When Y3Pt2 (P-3m1, #164) is calculated with r2SCAN, the colour CIELAB (L*) is 75, the colour CIELAB (a*) is -2, the colour CIELAB (b*) is 19 and the colour CIELAB (C*) is 19.
We ran r2SCAN on CuSbS2 (Cc, #9) and found that its nearest neighbours (Cu–S) is 2.20 Å and its nearest neighbours (Sb–S) is 2.46 Å.
When CaCuW2O8 (P-1, #2) is calculated with r2SCAN, the cohesive energy with spin-orbit coupling is 5.95 eV/atom.
We ran r2SCAN+rVV10 on Sr2BiS4 (Pbam, #55) and found that its states at the Fermi level per eV per atom of its element (Sr 4d) is 0.11, its states at the Fermi level per eV per atom of its element (Bi 6s) is 0.53, its states at the Fermi level per eV per atom of its element (Bi 6p) is 0.038 and its states at the Fermi level per eV per atom of its element (S 3p) is 0.71.